DFT results

We ran GGA-PBEsol on Ba<sub>2</sub>CdOsO<sub>6</sub> [Fm-3m, cubic] (under 3 GPa) and found that its density of states within about 0.2 eV of the Fermi energy is 0.491 states/eV per atom, its spin polarisation of the electronic states near the Fermi level is 91.57 % and its highest spin moment of any atom is 0.799 μ_B.
We ran GGA-PBEsol on MnP-type NiSi [Pnma] (-0.5% biaxial strain in the (001) plane) and found that its density of states within about 0.2 eV of the Fermi energy is 0.246 states/eV per atom, its strain energy is 0.667 meV per atom and its mean in-plane normal stress in the tension-positive convention is -1.717 GPa.
When WMoSi<sub>4</sub> [C2/m, monoclinic] is calculated with LDA, the density of states within about 0.2 eV of the Fermi energy is 0.092 states/eV per atom.
When orthorhombic SrCuO<sub>2</sub> (biaxially strained by -1.5% in the (001) plane) is calculated with r²SCAN, the density of states within about 0.2 eV of the Fermi energy is 0.171 states/eV per atom.
When L12 PdCu3 [Pm-3m] is calculated with GGA-PBE, the density of states within about 0.2 eV of the Fermi energy is 0.370 states/eV per atom.
We ran optB86b-vdW on Ni2In-type MnCoSi (in the MnCoGe lattice) and found that its density of states within about 0.2 eV of the Fermi energy is 0.847 states/eV per atom, its spin polarisation of the electronic states near the Fermi level is -15.23 % and its highest spin moment of any atom is 2.405 μ_B. Experiment gives unstrained MnCoSi (TiNiSi type, Pnma) an ordered moment of 3 μB (for Mn, approximate).
When Sr<sub>2</sub>MnFeO<sub>6</sub> [Fm-3m, cubic] is calculated with GGA-PBEsol (remark: doubtful), the density of states within about 0.2 eV of the Fermi energy is 0.283 states/eV per atom and the spin polarisation of the electronic states near the Fermi level is 54.73 %.
We ran vdW-DF-cx on Ti<sub>2</sub>GeSi<sub>3</sub> [C2, monoclinic] (under biaxial strain of -4.5% in the (001) plane, other dimensions fixed) and found that its density of states within about 0.2 eV of the Fermi energy is 0.358 states/eV per atom.
We ran LDA on ReSTe [P-6m2, hexagonal] (under 2 GPa) and found that its density of states within about 0.2 eV of the Fermi energy is 0.849 states/eV per atom.
We ran GGA-PBE on MoReSe<sub>4</sub> [P-6m2, hexagonal] (under 1 GPa) and found that its density of states within about 0.2 eV of the Fermi energy is 0.525 states/eV per atom.
When CuO [P42/mmc] is calculated with GGA-PBE, the density of states within about 0.2 eV of the Fermi energy is 0.539 states/eV per atom and the avg. Fermi velocity v<sub>F</sub> is 3.077 10⁵ m/s.
When FeNiP<sub>2</sub>Br<sub>2</sub> [Pm, monoclinic] (under 3 GPa) is calculated with GGA-PBEsol, the density of states within about 0.2 eV of the Fermi energy is 0.531 states/eV per atom.
We ran AM05 on NbTiCN [R3m] and found that its density of states within about 0.2 eV of the Fermi energy is 0.338 states/eV per atom and its avg. Fermi velocity v<sub>F</sub> is 6.335 10⁵ m/s.
When Hf<sub>2</sub>Zr<sub>2</sub>TiN<sub>5</sub> [I4mm, tetragonal] ([001]–[110] shear strain: +1.2%) is calculated with GGA-PBE, the density of states within about 0.2 eV of the Fermi energy is 0.351 states/eV per atom.
We ran GGA-PBE on LaNi<sub>2</sub>PbSi [I4mm, tetragonal] and found that its density of states within about 0.2 eV of the Fermi energy is 0.800 states/eV per atom.
We ran LDA on GePb4C5 [R3m] and found that its density of states within about 0.2 eV of the Fermi energy is 0.443 states/eV per atom.